Simulation summary

Q: What does r²SCAN+rVV10 give for BiLaNa2Se4 in P2/m?
A: The valence-band separation Ev1 − Ev2 is 0.54 eV.

Q: What does r²SCAN+rVV10 give for C6H22N2O6P2 in P21/c?
A: The valence-band separation Ev1 − Ev2 is 0.00 eV.

Task: estimate the r²SCAN+rVV10 result for Rb2Te2 in Pbam.
Answer: valence-band separation Ev1 − Ev2 0.23 eV

Q: What does r2SCAN give for sodium gallate (NaGaO2) in R-3m?
A: The valence-band separation Ev1 − Ev2 is 0.07 eV.

Task: estimate the r2SCAN result for VRbCs2O4 in P21/m.
Answer: valence-band separation Ev1 − Ev2 0.00 eV

Q: What does r²SCAN+rVV10 give for Zn2CdCl6 in C2/c?
A: The valence-band separation Ev1 − Ev2 is 0.00 eV.

Q: What does r2SCAN give for Ta3InO9 in Pnma?
A: The valence-band separation Ev1 − Ev2 is 0.05 eV.

Task: estimate the r2SCAN result for Al2Ba2CsF11 in I4/mmm.
Answer: valence-band separation Ev1 − Ev2 0.00 eV

Task: estimate the r2SCAN result for WCsSbO6 in Ima2.
Answer: valence-band separation Ev1 − Ev2 0.03 eV

Q: What does r2SCAN give for TmNa3Si2O7 in P63?
A: The valence-band separation Ev1 − Ev2 is 0.00 eV.

Task: estimate the r²SCAN+rVV10 result for C21H17N in P-1.
Answer: valence-band separation Ev1 − Ev2 0.18 eV

Task: estimate the r2SCAN result for TiLi2K4Ge4O13 in P4nc.
Answer: valence-band separation Ev1 − Ev2 0.00 eV

Q: What does r2SCAN give for Bi4Ni4Hf3 in I-42m?
A: The valence-band separation Ev1 − Ev2 is 0.00 eV.

Q: What does r²SCAN+rVV10 give for C3H6KO7P in P212121?
A: The valence-band separation Ev1 − Ev2 is 0.00 eV.

Q: What does r²SCAN+rVV10 give for PdAgLiBr6 in P-31c?
A: The valence-band separation Ev1 − Ev2 is 0.00 eV.

Task: estimate the r2SCAN result for Lu4N2S3 in C2/m.
Answer: valence-band separation Ev1 − Ev2 0.59 eV